Zr3TiSe8 (R-3m), sheet, 2 layers | rev-vdW-DF2 | IP: 5.6 eV
SnGeSeTe (R3m), (010) surface, 10.4 Å film | DFT-r2SCAN | IP: 4.6 eV
(11-20)-oriented InAlAsSb surface (P3m1), 8.6 Å film | DFT-r2SCAN | IP: 5.2 eV
CdZn4S2Se3 (R3m), (11-20) surface, 7.9 Å film | optB86b-vdW | IP: 6.0 eV
BaCuSF, (100) film, about 8 Å thick, with Br for the outermost F | DFT-HSE06 | IP: 5.5 eV
Zr3Ti2S10 (C2/m), sheet, 1 layer | rVV10 | IP: 6.3 eV
NiS2 (P21/c), two-dimensional structure, 4 layers | HISS | IP: 6.3 eV
Rb2MgHF3, (100)-oriented film, about 10 Å thick ({100} on the underlying tetragonal axes), with Tl for the outermost Rb | SOGGA | IP: 5.0 eV
BaHOBr (Pnma), (010) surface, 6.5 Å film | HSEsol+SOC | IP: 6.5 eV
Rb2AgCl7 (C2/m), (010) surface, 10.3 Å film | DFT-r2SCAN | IP: 7.2 eV
(100)-oriented famatinite-type InGa3N4 surface, 11.6 Å film | DFT-PBEsol | IP: 4.5 eV
HfSn4SSe9 (Cm), sheet, 1 layer | HSE06+D3 (remark: doubtful) | IP: 6.4 eV
SnGe3 (Pmm2), (110) surface, 10.6 Å film, hydrogen-capped | HSE12s (remark: doubtful: this k-mesh is coarse for a metal) | IP: 4.8 eV
SnSiGe2 (Pmc21), (010) surface, 14.2 Å film, hydrogen-capped | optB86b-vdW | IP: 4.3 eV
AgPS (Pnma), (100) surface, 5.9 Å film | DFT-HSE06 | IP: 5.0 eV
Cu2FeAlO4 (P-3m1), (10-10) surface, 4.9 Å film | DFT-r2SCAN | IP: 5.0 eV
(001)-oriented AgGaOS surface (P21/c), 11.6 Å film | HLE16 | IP: 7.7 eV
VSnS4 (P2/c), sheet, 2 layers | rVV10 | IP: 6.1 eV
(100)-oriented Na2MgSnSe4 surface (I-4), 6.9 Å film | DFT-HSE06 | IP: 6.4 eV
(11-20)-oriented La2RuAlO6 surface (R-3), 5.5 Å film | DFT-PBEsol | IP: 4.7 eV
(001)-oriented K2HgCl4 surface (C2/m), 6.9 Å film | DFT-PBEsol | IP: 5.9 eV
(010)-oriented SrCa2Te3 surface (Immm), 12.8 Å film | optB88-vdW | IP: 4.8 eV
CaZnSbH (R-3m), (11-20) surface, 4.3 Å film | DFT-PBEsol | IP: 4.8 eV
CdSn2I6 (C2/m), two-dimensional structure, 1 layer | rVV10 | IP: 5.9 eV
(010)-oriented In3Ga2PAs4 surface (Cm), 6.2 Å film | r2SCAN+rVV10 | IP: 5.3 eV
BiSbSe2Te (R3m), two-dimensional structure, 1 layer | DFT (LDA) | IP: 5.8 eV
(100)-oriented tetragonal double perovskite Ba2YTaO6 surface, 5.9 Å film | r2SCAN+D3(BJ)-ATM | IP: 5.0 eV
Rb4BeP2, (11-20) film, about 9 Å thick (on the ordered crystal's own axes) | DFT-r2SCAN | IP: 2.5 eV
YAP (YAlO3), (001) face, 10.3 Å film | HSE12 | IP: 7.3 eV
Cs2GeBr6 (Fm-3m), (110) surface, 11.3 Å film | HSE03 | IP: 7.0 eV
(100)-oriented Al6AsSb5 surface (C2), 12.9 Å film | DFT (LDA) | IP: 5.1 eV
MnSnS4 (P2/m), two-dimensional structure, 1 layer | rVV10+SOC | IP: 6.4 eV